Simulation summary

With DFT-PBE, we obtain for ordered Ba₀.₅Sr₀.₅Zr₀.₅Ti₀.₅O₃ [Pm] (remark: doubtful: the cell and its end members may not have kept one structure) a BaSrTi₂O₆–BaSrZr₂O₆ mixing energy (Amm2 endmembers as reference) of 14.18 meV/atom.